Computed values

We ran rev-vdW-DF2 on the surface step Hacac(a) → acac(a) + H(a) on a CoSi2(110) slab terminated by both Co and Si (Hacac: acetylacetone (enol), acac: acetylacetonate) and found that its r(O···H) of the scissile bond in the transition structure is 1.30 Å, its ν_imag of the transition state (magnitude, slab frozen) is 1359 cm^-1, its total net Bader charge of the adsorbed species in the TS geometry is -1.98 e and its ΔZPE‡ (forward) is -0.16 eV.

When Hacac* → acac* + H* on the Rh(100) surface (Hacac: acetylacetone (enol), acac: acetylacetonate) is calculated with rev-vdW-DF2, the r(O···H) of the scissile bond in the transition structure is 1.36 Å, the ν_imag of the transition state (magnitude, slab frozen) is 1213 cm^-1, the total net Bader charge of the adsorbed species in the TS geometry is -0.52 e and the ΔZPE‡ (forward) is -0.19 eV.